Computed values

Formula; Space group; System; Method; Surface energy [J/m2]
(110) HgLi3 surface; #225; t_film = 4.6 Å; PBE; 0.6
titanium phosphide (TiP); #194; (11-20) surface, t_film = 6.9 Å; PBEsol; 1.9